Calculated properties

- Zr4IrSi4 (space group C2/m): the RPA on formation and cohesion (on r2SCAN's orbitals) (remark: from hcp Zr) RPA formation energy -0.99 eV per atom
- NiAs-type nickel monotelluride (space group #194): the RPA on formation and cohesion (on r2SCAN's orbitals) RPA formation energy -0.19 eV per atom, RPA cohesive energy 3.42 eV per atom [lab value: formation enthalpy = -8.52 kcal/mol (NiAs type, 298 K), cohesive energy = 3.42 eV per atom (heats of formation)]
- orthorhombic lanthanum yttriate (space group #62): the RPA on formation and cohesion (on r2SCAN's orbitals) RPA formation energy -3.75 eV per atom
- ReSc₆As₂ (space group #189): the RPA on formation and cohesion (on r2SCAN's orbitals) (remark: from grey As) RPA formation energy -0.77 eV per atom
- rocksalt lead monoselenide: the RPA on formation and cohesion (on r2SCAN's orbitals) RPA formation energy -0.63 eV per atom, RPA cohesive energy 3.31 eV per atom [lab value: formation enthalpy = -24.6 kcal/mol (clausthalite), cohesive energy = 523 kJ/mol (heats of formation)]
- Th2Se3 (space group P-4m2): the RPA on formation and cohesion (on r2SCAN's orbitals) RPA formation energy -1.71 eV per atom [lab value: Th2Se3 (Pnma): formation enthalpy = -936 kJ/mol (298 K, static bomb calorimetry)]
- BeB₁₀CAs₂ (space group #8): the RPA on formation and cohesion (on r2SCAN's orbitals) RPA formation energy -0.07 eV per atom, RPA cohesive energy 5.21 eV per atom
- Al₄Rh₃Ni (space group #139): the RPA on formation and cohesion (on r2SCAN's orbitals) RPA formation energy -0.94 eV per atom, RPA cohesive energy 5.21 eV per atom